Q: What does DFT (r2SCAN) give for Ag3CuPd3O8 (C2/m)?
A: The net magnetic moment is 0.12 μB per atom.

Task: estimate the r²SCAN+rVV10 result for Br8KNpSr2 (P2/m).
Answer: net magnetic moment 0.33 μB per atom